DFT results

With DFT-PBEsol, we obtain for orthorhombic ordered CsSn0.5Ge0.5I2Br in Pmmm, no. 47 (SL with (m, n) = (1, 1)) a mean distance from Sn to its 6 nearest neighbours of 3.041 Å.
With DFT-r2SCAN, we obtain for rhombohedral Mo2P2O in R-3m, no. 166 a density of states within about 0.4 eV of the Fermi level of 0.562 states/eV per atom.
With DFT-r2SCAN, we obtain for a sheet of NbSe2 a work function of 5.65 eV.
With DFT-PBEsol, we obtain for orthorhombic Mg3Zn3S2Se4 in Pmn21, no. 31 (SL with (m, n) = (2, 2)) an energy of formation of -0.98 eV/atom.
With SCAN, we obtain for LaTaO4 in C2/c (remark: doubtful) a hole mass (harmonic mean over directions) of 2.056 m_e.
Calculations on tetragonal BaFCl in P4/nmm, no. 129 with DFT-PBEsol yield a static permittivity of 8.9.
With PET-OMat-S (machine-learned potential), we obtain for VMoN2 in P-6m2 an energy of formation of -0.85 eV/atom.
Calculations on orthorhombic ordered Cs0.25K0.25Na0.5Au in Pmmm, no. 47 (SL with (m, n) = (1, 1)) with MACE-MPA-0 (machine-learned potential) yield a shear modulus (Hill average) of 9.04 GPa and a Young's modulus (Hill average) of 23.14 GPa.